r2SCAN+rVV10 gives LuSc2 (space group Cmcm) (remark: 52% if the elements aren't told apart) a relative area of the most exposed facet family in the Wulff construction of 38 %.
DFT-r2SCAN gives ZrNb3Al2C2 (space group Cm) (remark: 28% if the elements aren't told apart) a relative area of the most exposed facet family in the Wulff construction of 21 %.
r2SCAN+rVV10 predicts that Ag3Au4 (space group Immm) (remark: 53% if the elements aren't told apart) has a relative area of the most exposed facet family in the Wulff construction of 27 %.
DFT-r2SCAN predicts that Ti2VMo2 (space group R-3m) (remark: 38% if the elements aren't told apart) has a relative area of the most exposed facet family in the Wulff construction of 22 %.